Simulation summary

At the DFT (r2SCAN) level, Ga-vacancy defect near the interface of a pseudomorphically strained Al₀.₅Ga₀.₅N epilayer on GaN(0001) (1.6 Å into the GaN from interface 2, the N face, (000-1), of GaN against Al0.5Ga0.5N, at a site bonded to 4 N) (remark: one site in one model; one charge is only metastable; the defect moves or rebonds away from this site; not converged with the cell's size; the same calculation in HSE06 missed its lab check) shows a trap energy E_T − E_V for the +4/+3 transition, with respect to the GaN valence band of -0.47 eV.
According to TASK on r2SCAN geometries, AlSb (space group F-43m) doped with 2.7×10²⁰ cm⁻³ Sn occupying 1.56% of the Al sublattice (periodic array of neutral dopants, at the undoped r2SCAN+rVV10 lattice, no spin-orbit coupling) (remark: not checked against measurements) has an undoped-host L-valley offset E_L − E_c of 0.373 eV, a shift of the L-point conduction band valley relative to E_C after doping of -0.006 eV, a CBM-referenced Gamma-valley energy of the dopant-free host of 0.956 eV and a dopant-induced change in the offset of the zone-center conduction valley from the band edge of -0.027 eV.
According to PBEsol ΔSCF on HSE06 geometries, an added N atom (bonded to 2 Ga at 1.87 to 1.88 Å, 1 Zn at 2.02 Å and 1 In at 2.17 Å; 6.3 Å into the amorphous InGa3Zn2O8 from the interface) at N on O's site with added H (charge 0; 4.9 Å into the amorphous InGa3Zn2O8 from the interface) in a stack of amorphous HfO2 on amorphous InGa3Zn2O8 (remark: atoms' shifts narrowly missed their lab check; one small model of the interface; includes a wider rearrangement of the stack) has a N 1s core-level binding energy referenced to the a-InGa₃Zn₂O₈ VBM (calibrated against one experimental line) of 395.72 eV.
According to r2SCAN+rVV10, the ligand transfer F* + Zn(CH3)2 → CH3* + ZnF(CH3), which hands CH3 to the added Al atom (originally bonded to 5 F) on alpha-AlF₃ (011̄2) slab with one surplus AlF₃ formula unit on the surface (1.92 nm² cell) (remark: this method missed its lab check on barriers; a more strongly bound state lies off this path) has an overall activation barrier including product desorption (maximum energy increase from any state to a subsequent one) of 1.76 eV.
At the HISS level, C substituting for O near the a-SiO₂/a-InGaZnO₄ interface (2.2 Å into the amorphous InGaZnO4 from interface 2) (remark: one site in one model; one charge is only metastable; the glass itself may hold the carrier; includes a wider rearrangement of the stack; an unsure charge correction; the same calculation in HSE06 missed its lab check) shows a trap energy E_T − E_V for the +6/+4 transition, with respect to the a-InGaZnO₄ valence band of 4.07 eV and a trap energy E_T − E_V for the +6/+2 transition, with respect to the a-InGaZnO₄ valence band of 3.82 eV.
According to r2SCAN on r2SCAN+rVV10 geometries, a surface Hf atom (bonded to 5 O and N, and to O of the adsorbate; 1.2 Å below the adsorbate-free surface's top heavy atom) beside intact adsorbed iPrOH on aminated monoclinic HfO₂(001) (bridging NH₂: 3.8 nm⁻², bridging OH: 3.8 nm⁻²) (coverage 0.95 per nm²) (remark: the surface is metastable, as it has a lower form) has a Bader effective charge of hafnium in the ground state of 2.62 e and a Bader charge of Hf with the core hole (hole charge included) of 2.75 e.
At the rev-vdW-DF2 level, CH₃NH₂ surface species on a NiAl(100) slab with aluminum termination (remark: this method missed its lab check on binding energies) shows a ΔG of adsorption at 200 °C and a pressure of 10 Pa, harmonic adsorbate model of -0.21 eV, a ΔG of adsorption at 300 °C and a pressure of 10 Pa, harmonic adsorbate model of 0.04 eV and a ΔG of adsorption at 400 °C and a pressure of 10 Pa, harmonic adsorbate model of 0.28 eV.
At the r2SCAN+rVV10 level, the reaction Cu* + HfCl4(g) → [1 Hf in Cu's place, with 3 Cl adsorbed]* + CuCl(g) at a top Cu atom (originally bonded to 1 O) on clean Cu₂O(111) surface (1.24 nm² cell) (remark: not checked against measurements; a state may be metastable) shows a reaction energy of the conversion of -1.41 eV.
According to DFT (r2SCAN), an O atom (bonded to 1 In and 2 Zn; 3.40 Å from the defect) at an O vacancy with one H 4.2 Å away (charge +1; as H on metal; the missing O was bonded to 3 In and 1 Zn; the metals nearest to the vacant site are In at 2.0 Å, In at 2.3 Å, In at 2.5 Å, Zn at 2.6 Å and Zn at 2.6 Å) in amorphous In-Zn oxide (In:Zn = 1:1) (remark: not checked against measurements; a learned potential made the glass; without the cell's charged background, about 0.2 eV higher per unit of positive charge; with the core hole its sign may differ) has an initial-state oxygen 1s core-electron binding energy minus its mean value in the film without defects of -0.39 eV and an initial-state chemical shift of the O 1s XPS binding energy from the same atom's defect-free value of -0.03 eV.
According to DLPNO-CCSD(T)/CBS//B3LYP-D4 plus ωB97M-V/SMD solvation, the aqueous cleavage of the Si-Cl bond of Si(SiH3)3-Cl (a cluster model of silicon after a halogen's etch) by water (1 further explicit water, in pure water, direct path with no adduct) (remark: this method missed its lab check) has a G_rel of the reactant complex (RC) at 25 °C, with the infinitely separated reactants set to zero of 26.1 kJ mol⁻¹ and a ΔG(separated reactants → product complex) at 25 °C of 44.7 kJ mol⁻¹.
At the r2SCAN+rVV10 on r2SCAN geometries level, an extra Tl atom in fluorosilicate glass (SiOF) with 7% F (Fermi level at mid-gap) (remark: not checked against measurements; the glass is a bond-switching model) shows an energetically favored charge state of 1 e.
At the binary-encounter-Bethe (BEB) theory on G0W0 levels//ωB97X-D3(BJ) level, gaseous Co(MeCp)(CO) (name: carbonyl(methylcyclopentadienyl)cobalt) (remark: not checked against measurements) shows a maximum total electron-impact ionization cross section of 21.8 Å² and a position of the maximum in the electron ionisation cross-section of 84 eV.